Relaxed structures from a DFT study of pyridine adsorbed on Ge(111), with one H on each top Ge atom

They can include metastable forms and reference structures, such as a clean host or a free molecule. Learned potentials proposed many of the starting structures, and made any amorphous part.

A slab (C5Ge54H23N), relaxed in r2SCAN+rVV10 with the first 27 atoms held:
83
Lattice="11.9997 0 0 -5.9999 10.3921 0 0 0 31" pbc="T T F"
H 0 0 5
H 4 0 5
H 8 0 5
H -2 3.464 5
H 2 3.464 5
H 6 3.464 5
H -4 6.928 5
H 0 6.928 5
H 4 6.928 5
Ge 0 0 6.541
Ge 4 0 6.541
Ge 8 0 6.541
Ge -2 3.464 6.541
Ge 2 3.464 6.541
Ge 6 3.464 6.541
Ge -4 6.928 6.541
Ge 0 6.928 6.541
Ge 4 6.928 6.541
Ge 0 2.309 7.358
Ge 4 2.309 7.358
Ge 8 2.309 7.358
Ge -2 5.773 7.358
Ge 2 5.773 7.358
Ge 6 5.773 7.358
Ge -4 9.237 7.358
Ge 0 9.237 7.358
Ge 4 9.237 7.358
Ge 0.002 2.307 9.795
Ge 4.001 2.308 9.795
Ge 8.002 2.306 9.794
Ge -1.999 5.769 9.794
Ge 2.002 5.77 9.795
Ge 6.001 5.771 9.797
Ge -4.001 9.233 9.796
Ge 0.005 9.238 9.789
Ge 4.005 9.233 9.796
Ge 2.003 1.15 10.611
Ge 6.003 1.151 10.61
Ge 10.004 1.15 10.612
Ge 0.003 4.615 10.612
Ge 4.003 4.615 10.615
Ge 8.002 4.613 10.611
Ge -1.992 8.082 10.595
Ge 2.003 8.08 10.606
Ge 6.003 8.077 10.627
Ge 6.004 1.153 13.049
Ge -1.991 8.079 13.027
Ge 2.007 8.076 13.042
Ge 2.006 1.15 13.051
Ge 10.005 1.149 13.053
Ge 0.005 4.614 13.053
Ge 4.003 4.616 13.056
Ge 8.003 4.612 13.051
Ge 6.005 8.069 13.076
Ge -1.995 3.459 13.834
Ge 2.006 3.458 13.836
Ge 6.003 3.46 13.837
Ge -3.975 6.921 13.821
Ge 0.005 6.927 13.825
Ge 3.996 6.92 13.847
Ge -5.992 10.386 13.836
Ge -1.993 10.381 13.826
Ge 2.004 10.384 13.828
H 0.009 0.014 15.381
H 5.999 3.439 15.377
H -1.996 3.459 15.378
H 2.006 3.454 15.379
H -3.894 6.922 15.351
H -0.002 6.934 15.368
H 3.954 6.908 15.384
H -1.992 10.368 15.37
H 2.007 10.38 15.372
H 5.354 8.123 16.967
N 6.081 6.207 17.16
C 6.208 7.529 17.285
H 6.998 4.384 17.425
C 7.119 5.458 17.536
C -4.651 8.152 17.777
H -4.606 9.232 17.845
C 8.305 5.981 18.038
C -3.578 7.359 18.161
H -2.883 5.32 18.319
H -2.667 7.806 18.541

A slab (C5Ge54H23N), relaxed in r2SCAN+rVV10 with the first 27 atoms held:
83
Lattice="11.9997 0 0 -5.9999 10.3921 0 0 0 31" pbc="T T F"
H 0 0 5
H 4 0 5
H 8 0 5
H -2 3.464 5
H 2 3.464 5
H 6 3.464 5
H -4 6.928 5
H 0 6.928 5
H 4 6.928 5
Ge 0 0 6.541
Ge 4 0 6.541
Ge 8 0 6.541
Ge -2 3.464 6.541
Ge 2 3.464 6.541
Ge 6 3.464 6.541
Ge -4 6.928 6.541
Ge 0 6.928 6.541
Ge 4 6.928 6.541
Ge 0 2.309 7.358
Ge 4 2.309 7.358
Ge 8 2.309 7.358
Ge -2 5.773 7.358
Ge 2 5.773 7.358
Ge 6 5.773 7.358
Ge -4 9.237 7.358
Ge 0 9.237 7.358
Ge 4 9.237 7.358
Ge 0.003 2.309 9.794
Ge 4.004 2.309 9.793
Ge 8.003 2.31 9.794
Ge -1.998 5.772 9.794
Ge 2.003 5.772 9.793
Ge 6.004 5.775 9.797
Ge -4 9.235 9.796
Ge 0.001 9.24 9.79
Ge 4.007 9.235 9.796
Ge 2.006 1.154 10.607
Ge 6.005 1.155 10.613
Ge 10.004 1.153 10.609
Ge 0.005 4.618 10.612
Ge 4.006 4.616 10.609
Ge 8.004 4.617 10.614
Ge -1.994 8.083 10.606
Ge 2.001 8.085 10.598
Ge 6.006 8.081 10.63
Ge 2.009 1.155 13.046
Ge 10.005 1.155 13.049
Ge 4.007 4.619 13.047
Ge -1.995 8.08 13.042
Ge 2.004 8.082 13.03
Ge 6.007 1.158 13.054
Ge 0.006 4.618 13.052
Ge 8.006 4.62 13.054
Ge 6.009 8.075 13.079
Ge 0.009 0.004 13.83
Ge -1.993 3.462 13.834
Ge 2.01 3.463 13.83
Ge 6.007 3.467 13.839
Ge -3.979 6.922 13.848
Ge 0.009 6.93 13.825
Ge 3.991 6.925 13.823
Ge -1.991 10.388 13.828
Ge 2.008 10.386 13.827
H 0.019 0.043 15.373
H -1.989 3.456 15.377
H 2.015 3.46 15.374
H 6.008 3.461 15.381
H -3.933 6.901 15.383
H 0.019 6.936 15.368
H 3.919 6.914 15.354
H -1.995 10.383 15.371
H 2.015 10.373 15.371
H 6.755 8.366 16.837
N 5.98 6.499 17.223
C 5.886 7.83 17.21
C 4.761 8.528 17.632
H 4.744 9.61 17.591
H 5.018 4.736 17.668
C 4.924 5.819 17.671
C 3.753 6.421 18.118
C 3.671 7.806 18.097
H 2.773 8.313 18.43
H 2.926 5.814 18.465

A slab (C5Ge54H23N), relaxed in r2SCAN+rVV10 with the first 27 atoms held:
83
Lattice="11.9997 0 0 -5.9999 10.3921 0 0 0 31" pbc="T T F"
H 0 0 5
H 4 0 5
H 8 0 5
H -2 3.464 5
H 2 3.464 5
H 6 3.464 5
H -4 6.928 5
H 0 6.928 5
H 4 6.928 5
Ge 0 0 6.541
Ge 4 0 6.541
Ge 8 0 6.541
Ge -2 3.464 6.541
Ge 2 3.464 6.541
Ge 6 3.464 6.541
Ge -4 6.928 6.541
Ge 0 6.928 6.541
Ge 4 6.928 6.541
Ge 0 2.309 7.358
Ge 4 2.309 7.358
Ge 8 2.309 7.358
Ge -2 5.773 7.358
Ge 2 5.773 7.358
Ge 6 5.773 7.358
Ge -4 9.237 7.358
Ge 0 9.237 7.358
Ge 4 9.237 7.358
Ge 0.002 2.308 9.795
Ge 4.001 2.309 9.795
Ge 8.002 2.307 9.793
Ge -1.998 5.771 9.793
Ge 2.002 5.771 9.794
Ge 6.002 5.775 9.797
Ge -4.002 9.235 9.795
Ge 0.005 9.238 9.789
Ge 4.005 9.235 9.796
Ge 2.002 1.151 10.612
Ge 6.003 1.153 10.608
Ge 10.003 1.151 10.613
Ge 0.003 4.616 10.612
Ge 4.004 4.617 10.614
Ge 8.002 4.614 10.609
Ge -1.993 8.083 10.595
Ge 2.003 8.081 10.606
Ge 6.002 8.08 10.628
Ge 6.004 1.15 13.047
Ge 8.006 4.616 13.048
Ge -1.992 8.081 13.026
Ge 2.004 8.079 13.042
Ge 2.001 1.149 13.052
Ge 10.006 1.149 13.054
Ge 0.004 4.616 13.053
Ge 4.002 4.621 13.055
Ge 6.003 8.074 13.075
Ge -1.996 3.459 13.833
Ge 2.006 3.458 13.833
Ge 6.005 3.459 13.827
Ge -3.978 6.925 13.817
Ge 0.003 6.928 13.825
Ge 3.994 6.927 13.845
Ge -5.995 10.387 13.845
Ge -1.995 10.383 13.825
Ge 2.004 10.386 13.83
H -3.903 6.927 15.347
H 0.006 0.013 15.386
H 6.008 3.438 15.371
H -1.997 3.462 15.377
H 2.007 3.457 15.377
H -0.004 6.934 15.368
H 3.958 6.938 15.382
H -1.992 10.37 15.369
H 2.002 10.383 15.373
H 5.295 5.573 16.915
C 6.171 6.125 17.244
N 6.07 7.456 17.222
H 7.334 4.362 17.645
C 7.136 8.154 17.618
H -4.964 9.236 17.586
C 7.312 5.445 17.655
C -3.676 7.571 18.045
C 8.412 6.186 18.064
H -2.842 8.193 18.346
H -2.676 5.694 18.383

A slab (C5Ge54H23N), relaxed in r2SCAN+rVV10 with the first 27 atoms held:
83
Lattice="11.9997 0 0 -5.9999 10.3921 0 0 0 31" pbc="T T F"
H 0 0 5
H 4 0 5
H 8 0 5
H -2 3.464 5
H 2 3.464 5
H 6 3.464 5
H -4 6.928 5
H 0 6.928 5
H 4 6.928 5
Ge 0 0 6.541
Ge 4 0 6.541
Ge 8 0 6.541
Ge -2 3.464 6.541
Ge 2 3.464 6.541
Ge 6 3.464 6.541
Ge -4 6.928 6.541
Ge 0 6.928 6.541
Ge 4 6.928 6.541
Ge 0 2.309 7.358
Ge 4 2.309 7.358
Ge 8 2.309 7.358
Ge -2 5.773 7.358
Ge 2 5.773 7.358
Ge 6 5.773 7.358
Ge -4 9.237 7.358
Ge 0 9.237 7.358
Ge 4 9.237 7.358
Ge 0.004 2.307 9.794
Ge 4.003 2.308 9.795
Ge 8.003 2.31 9.796
Ge -2 5.769 9.796
Ge 2.004 5.771 9.795
Ge 6.005 5.769 9.796
Ge -3.997 9.235 9.793
Ge 0.007 9.236 9.791
Ge 4.002 9.234 9.792
Ge 2.005 1.151 10.612
Ge 6.005 1.151 10.608
Ge 10.004 1.15 10.607
Ge 0.005 4.616 10.609
Ge 4.005 4.616 10.615
Ge 8.004 4.615 10.629
Ge -1.991 8.081 10.599
Ge 2.005 8.078 10.614
Ge 6.002 8.08 10.607
Ge 10.007 1.146 13.045
Ge 6.006 1.154 13.046
Ge 0.01 4.614 13.049
Ge -1.992 8.08 13.032
Ge 6.006 8.077 13.044
Ge 2.008 1.15 13.052
Ge 4.01 4.614 13.056
Ge 8.002 4.616 13.077
Ge 2.01 8.075 13.055
Ge -1.986 3.453 13.828
Ge 2.01 3.459 13.835
Ge -3.987 6.937 13.822
Ge 0.004 6.924 13.829
Ge 4.013 6.921 13.84
Ge -5.992 10.384 13.829
Ge -1.989 10.384 13.827
Ge 2.006 10.387 13.829
Ge 6.002 3.453 13.85
H 8.011 0.001 15.372
H -1.953 3.422 15.37
H 5.974 3.432 15.387
H 2.006 3.458 15.377
H -0.005 6.923 15.373
H 4.016 6.924 15.382
H -3.966 7.002 15.353
H -5.993 10.38 15.373
H -1.986 10.373 15.37
H 7.955 3.836 16.871
C 7.943 4.861 17.233
N 6.745 5.444 17.303
H -1.927 4.967 17.501
C -2.87 5.492 17.586
C 6.706 6.704 17.739
H 5.722 7.163 17.782
C -2.927 6.803 18.04
C -4.166 7.423 18.118
H -2.024 7.332 18.319
H -4.262 8.447 18.459
